We ran DFT-r2SCAN on Al1 Mo1 Ti2 (#225) and found that its bulk modulus B is 158 GPa.
We ran r²SCAN+rVV10 on WTe2 (P-6m2) (remark: elastically unstable) and found that its 11 component of the elastic stiffness tensor in Voigt notation is 126 GPa, its 12 component of the elastic stiffness tensor in Voigt notation is 22.5 GPa, its 13 component of the elastic stiffness tensor in Voigt notation is 5.0 GPa, its 33 component of the elastic stiffness tensor in Voigt notation is 31.9 GPa and its 44 component of the elastic stiffness tensor in Voigt notation is -7.0 GPa.
When I1 Mg1 O6 Tl1 (#149) is calculated with DFT-r2SCAN, the closest I–O contact distance is 1.88 Å, the closest Mg–O contact distance is 2.04 Å and the closest Tl–O contact distance is 2.29 Å.
When C8H16Cl2N4O2 (#4) is calculated with r²SCAN+rVV10, the atomic volume is 9.0 Å^3/atom.
We ran DFT-r2SCAN on Ga5 Sr1 (#139) and found that its number of 4s electrons per gallium atom in filled states is 1.1, its occupied Ga 4s band center relative to the Fermi level is -6.69 eV, its number of 4p electrons per gallium atom in filled states is 2.2 and its occupied Ga 4p band center relative to the Fermi level is -3.49 eV.
We ran DFT-r2SCAN on m-Ag2Mo2O7 and found that its B/G is 3.65, its longitudinal wave speed cL is 3.95 km s⁻¹, its transverse sound velocity is 1.77 km s⁻¹, its average speed of sound is 1.99 km s⁻¹, its ΘD is 249 K and its minimal lattice thermal conductivity (k_min) is 0.74 W m⁻¹ K⁻¹.
When YCrGe3 (P63/mmc) is calculated with DFT-r2SCAN (remark: metallic, and in good metals electrons carry most of the heat), the B/G is 1.92, the longitudinal wave speed cL is 4.75 km s⁻¹, the transverse sound velocity is 2.63 km s⁻¹, the average speed of sound is 2.93 km s⁻¹, the ΘD is 330 K and the minimal lattice thermal conductivity (k_min) is 0.80 W m⁻¹ K⁻¹.
When PbUO2(SeO3)2 (Pmc21) is calculated with DFT-HSE06, the computed bandgap energy is 3.55 eV.
When As3 Ca3 Dy1 (#9) is calculated with r²SCAN+rVV10 shifted to the HSE06 gap (remark: 4f levels left out), the computed absorption onset energy minus bandgap is 0.25 eV, the E_onset (direct absorption, α = 10/μm) is 2.07 eV, the coefficient of direct absorption for 589 nm light is 12 per μm and the theoretical maximum power conversion efficiency of a 0.5 μm thick solar cell from direct absorption is 23.9 %.
We ran DFT-r2SCAN on B6 Ru1 Y2 (#55) and found that its real part of the dielectric constant at a wavelength of 633 nm is 14 and its imaginary part of the dielectric constant at a wavelength of 633 nm is 18.
We ran r²SCAN+rVV10 on Sn3 Te4 Tl2 (#12) and found that its interband ε2 at 3 eV is 19 and its interband ε2 at 5 eV is 3.8.
When La2 Pd1 Sn6 (#38) is calculated with DFT-r2SCAN, the total DOS at the Fermi energy calculated with SOC is 0.28 per eV per atom.
We ran DFT-r2SCAN on Bi1 Mg14 Ni1 (#187) and found that its reflectance at a wavelength of 450 nm is 82 %, its reflectance at a wavelength of 550 nm is 81 %, its reflectance at a wavelength of 633 nm is 79 % and its reflectance at a wavelength of 650 nm is 79 %.
We ran r²SCAN+rVV10 shifted to the HSE06 gap on Ag3 Ba3 In1 Te6 (#36) and found that its refractive index at 589 nm for light polarized along a is 3.27, its refractive index along the b axis at 589 nm is 3.28 and its nc(589 nm) is 3.32.
We ran r²SCAN shifted to the HSE06 gap on Ca1 P2 Sr1 Zn1 (#36) and found that its refractive index at 589 nm for light polarized along a is 3.28, its refractive index along the b axis at 589 nm is 3.35 and its nc(589 nm) is 3.24.
We ran r²SCAN+rVV10 on Na1 Rb3 S6 Th2 (#12) and found that its E above hull is 0.0 meV per atom, its cohesive energy Ec is 4.85 eV atom⁻¹, its theoretical density is 4.44 g/cm^3 and its formation energy per atom including spin-orbit coupling is -1.955 eV atom⁻¹.
We ran r²SCAN+rVV10 on Cs2HgSnCl6 (Fm-3m) and found that its mean Bader basin volume V_Bader of Cs is 39.8 Å^3, its mean Bader basin volume V_Bader of Hg is 19.6 Å^3, its mean Bader basin volume V_Bader of Sn is 19.8 Å^3 and its mean Bader basin volume V_Bader of Cl is 32.3 Å^3.
When Cs2Cu(CO3)2 (Fdd2) is calculated with r²SCAN+U, the number of 2p electrons per oxygen atom in filled states is 4.9 and the barycentre of the filled part of the O 2p band referenced to the valence band edge Ev is -3.24 eV.
We ran r²SCAN+rVV10 on Ba6 N1 S1 Sn2 (#225) and found that its unscreened plasma energy of the conduction electrons is 1.86 eV, its position of the lowest plasmon resonance is 4.15 eV, its spectral width of the transmission window above the plasmon is 0.00 eV, its total solar absorptance of an opaque surface is 66 %, its visible light transmittance of a 10 nm film is 39 % and its mean imaginary part of the interband dielectric function from 800 to 2500 nm is 3.5.
When Ba2LaInTe5 (Cmc21) is calculated with r²SCAN+rVV10, the mean atoms-in-molecules (AIM) charge on Ba is 1.42 e, the mean atoms-in-molecules (AIM) charge on La is 1.73 e, the mean atoms-in-molecules (AIM) charge on In is 0.77 e and the mean atoms-in-molecules (AIM) charge on Te is -1.07 e.
When YbCrO3 orthochromite is calculated with r²SCAN+U, the mean Bader basin volume V_Bader of Yb is 11.8 Å^3, the mean Bader basin volume V_Bader of Cr is 7.4 Å^3 and the mean Bader basin volume V_Bader of O is 11.4 Å^3.
When Mg2TeSe (Cm) is calculated with r²SCAN+rVV10, the conduction-band effective mass is 0.22 m0.
When Co1 Ga1 Se8 V3 (#160) is calculated with DFT-r2SCAN, the 11 component of the elastic stiffness tensor in Voigt notation is 126 GPa, the 12 component of the elastic stiffness tensor in Voigt notation is 36.0 GPa, the 13 component of the elastic stiffness tensor in Voigt notation is 25.9 GPa, the 33 component of the elastic stiffness tensor in Voigt notation is 119 GPa, the 44 component of the elastic stiffness tensor in Voigt notation is 29.7 GPa and the 14 component of the elastic stiffness tensor in Voigt notation is 8.3 GPa.
When FeP3 (Im-3) is calculated with DFT-r2SCAN, the number of 3d electrons per iron atom in filled states is 6.9, the occupied Fe 3d band center relative to the Fermi level is -1.92 eV, the number of 3p electrons per phosphorus atom in filled states is 3.4 and the occupied P 3p band center relative to the Fermi level is -3.95 eV.
We ran DFT-r2SCAN on Ba1 Cu4 Sn2 (#140) and found that its mean Bader basin volume V_Bader of Ba is 26.1 Å^3, its mean Bader basin volume V_Bader of Cu is 15.0 Å^3 and its mean Bader basin volume V_Bader of Sn is 24.7 Å^3.
We ran DFT-r2SCAN on Au2 Ge2 Mg1 Sr1 (#164) and found that its hyperbolic bandwidth is 0.00 eV and its mean imaginary part of the interband dielectric function from 800 to 2500 nm is 21.
When Cs1 Mo6 Te7 (#148) is calculated with r²SCAN+rVV10, the nearest-neighbour Mo–Mo distance is 2.62 Å, the closest Mo–Te contact distance is 2.72 Å and the closest Cs–Te contact distance is 3.78 Å.
When Al11 Ti5 (#99) is calculated with DFT-r2SCAN, the closest Ti–Al contact distance is 2.74 Å and the nearest-neighbour Al–Al distance is 2.76 Å.
We ran DFT-r2SCAN on Ag1 Al1 S4 Sn1 (#74) and found that its 11 component of the elastic stiffness tensor in Voigt notation is 118 GPa, its 12 component of the elastic stiffness tensor in Voigt notation is 39.5 GPa, its 13 component of the elastic stiffness tensor in Voigt notation is 64.3 GPa, its 22 component of the elastic stiffness tensor in Voigt notation is 143 GPa, its 23 component of the elastic stiffness tensor in Voigt notation is 70.2 GPa and its 33 component of the elastic stiffness tensor in Voigt notation is 102 GPa.
We ran DFT-r2SCAN on Au1 Ca1 Y1 Zn1 (#216) and found that its volume-normalized absorption cross section of a small nanosphere in water (400–700 nm) is 27 μm²/μm³ and its volume-normalized absorption cross section of a small nanosphere in water (700–1350 nm) is 8.1 μm²/μm³.
When In3 Pt1 Ti12 (#123) is calculated with DFT-r2SCAN, the DOS at the Fermi level is 0.50 per eV per atom.
We ran DFT-r2SCAN on Ta1 Zr2 (#8) and found that its interband ε2 at 3 eV is 15 and its interband ε2 at 5 eV is 13.